Simulation summary

Task: estimate the G₀W₀@r2SCAN result for monoclinic Ba2V2Te2O11 [#11] (r2SCAN-optimized structure).
Answer: calculated least direct gap 5.19 eV

Task: estimate the r2SCAN result for CaPtGaSn [Cmc21].
Answer: field gradient Vzz (Pt) -9.39 ×10²¹ V/m² and field gradient's asymmetry (Pt) 0.62

Q: What does HSE06+SOC give for p-type carriers in cubic Fe2TiSi [#225]?
A: The highest power factor over relaxation time (300 K) is 9.6 ×10¹⁰ W/(m K² s), the highest power factor over relaxation time (600 K) is 27 ×10¹⁰ W/(m K² s) and the highest power factor over relaxation time (900 K) is 47 ×10¹⁰ W/(m K² s).

Q: What does r2SCAN give for hexagonal Pd6AuSb [#187]?
A: The field gradient Vzz (Au) is 2.64 ×10²¹ V/m², the field gradient's asymmetry (Au) is 0.00, the quadrupole coupling size (Au) is 34.9 MHz and the highest NQR line (Au) is 17.4 MHz.

Q: What does r2SCAN+SOC give for orthorhombic TaNiB2 [#62] (remark: The undoped crystal's own electrons and holes change the coefficient by 10 μV/K or more up to 10²¹ per cm³ at 300 K, up to 10²¹ at 600 K and up to 10²¹ at 900 K, and the second set's often at heavier doping and lower temperature too. Those values hang on the overlap, and on giving electrons and holes the same relaxation time. r2SCAN can close a real gap. HSE06 gives these bands no gap)?
A: The undoped Seebeck coefficient (300 K) is 2 μV/K and the undoped Seebeck coefficient (900 K) is 2 μV/K.

Q: What does r2SCAN+rVV10 with HSE06 band edges give for Cu2HgSiS4(010) [Pmn21] on a GeSb2Te4(0001) [R-3m] substrate (remark: this method missed its lab check)?
A: The conduction offset (film less substrate) is 0.23 eV.

Q: What does r2SCAN give for monoclinic BaGa2SiO6 [#15] (T = 300 K)?
A: The median speed (heat carriers along the worst direction) is 1.2 km/s and the median lifetime (heat carriers along the worst direction) is 2.3 ps.

Task: estimate the r2SCAN+SOC result for Cs2MnSe3 [Cmcm].
Answer: magnetic anisotropy constant 0.20 MJ/m³ and magnetic anisotropy energy 0.24 meV per magnetic atom

Task: estimate the r2SCAN with HSE06 band edges result for interstitial B in Ca3BN3 [P4/mmm] (in the growth that favours it most) (remark: further charges may be stable).
Answer: formation energy with Fermi level at valence band top (charge +3) -1.43 eV and formation energy with Fermi level at valence band top (charge +2) -0.28 eV

Q: What does r2SCAN+rVV10 shifted to the HSE06 gap give for orthorhombic KPtPaSe3 [#63]?
A: The onset of direct absorption at 10 per μm is 2.11 eV.

Task: estimate the r2SCAN with HSE06 band edges result for Mg on In's site in Sr2InTaO6 [P21/c] (in the growth that favours it most).
Answer: formation energy with Fermi level in mid gap -0.66 eV

Task: estimate the r2SCAN result for Ba2Ca3Pd2 [C2/m].
Answer: net magnetic moment 0.00 μB/atom